DFT results

| Crystal | Symmetry | System | Method | Remark | Result |
|---|---|---|---|---|---|
| monoclinic HfO2 | P2_1/c | complex formed by scandium replacing hafnium and a vacant oxygen site, on O bonded to 3 Hf at 2.08 Å on average, magnetization 1 μB per cell at charge 0 and 0 μB per cell at charge -1, not the lowest-energy form at charge -1 | r2SCAN | the host also self-traps holes; such values missed their lab check | free-to-bound emission linewidth at 0 K (hole capture in charge state -1) 0.48 eV |
| rhombohedral perovskite LaAlO3 | - | bismuth replacing aluminum, total magnetization (μB): 0 for q = +2, 1 for q = +1 | DD-r2SCAN | one charge is never the lowest (negative U); such values missed their lab check | free-to-bound emission linewidth at 0 K (electron capture in charge state +2) 0.77 eV; free-to-bound emission linewidth at 0 K (hole capture in charge state +1) 0.67 eV |
| α-Al2O3 | R-3c | complex formed by gallium replacing aluminum and hydrogen in an interstitial position, net magnetization 1 μB (q = -2), 0 μB (q = -3), metastable geometry for q = -2 | DD-r2SCAN | it has rearranged away from the named sites; the pair isn't bound at some charges; such values missed their lab check | free-to-bound emission linewidth at 0 K (hole capture in charge state -3) 0.84 eV |
| cubic Y2O3 | Ia-3 | vanadium (V, which isn't a vacancy) on Y's site, on the Y site with 6 O neighbours at a mean 2.28 Å, net spin 1 μB at charge +1 and 2 μB at charge 0 | HISS | such values missed their lab check | free-to-bound emission linewidth at 0 K (electron capture in charge state +1) 0.69 eV |
| wurtzite ZnO | - | molybdenum replacing zinc, total magnetization (μB): 1 for q = +3, 2 for q = +2 | DD-r2SCAN | such values missed their lab check | free-to-bound emission linewidth at 0 K (electron capture in charge state +3) 0.49 eV |
| 4H-SiC | P63mc | Ti on Si's site next to a vacancy of Si, on the hexagonal site of Si and the quasi-cubic site of Si, net spin 2 μB at charge 0 and 3 μB at charge -1, in a metastable form at charge 0 | HSE06 | the same atoms are lower as another defect; may be a broken-symmetry spin state; the spin is unsure; the pair isn't bound at some charges; such values missed their lab check | free-to-bound emission linewidth at 0 K (electron capture in charge state 0) 0.33 eV; free-to-bound emission linewidth at 0 K (hole capture in charge state -1) 0.33 eV |
| rutile SnO2 | P42/mnm | vacancy of Sn, net spin 2 μB at charge -2 and 1 μB at charge -3 | HISS | one charge is never the lowest (negative U); such values missed their lab check | free-to-bound emission linewidth at 0 K (hole capture in charge state -3) 0.55 eV |
| β-Ga2O3 | - | complex formed by nitrogen replacing oxygen and a vacant oxygen site, 3-fold Ga-coordinated O site (mean distance 1.91 Å) and 4-fold Ga-coordinated O site (mean distance 2.01 Å), total magnetic moment 1 μB for q = 0 and 0 μB for q = -1, metastable configuration for q = -1 | HSE06 | one charge is never the lowest (negative U); the host also self-traps holes; such values missed their lab check | free-to-bound emission linewidth at 0 K (hole capture in charge state -1) 0.51 eV |